Simulation summary

According to PBEsol, fcc Co has a compression modulus of 236 GPa. In experiments on it, the bulk modulus is 187 GPa (fcc).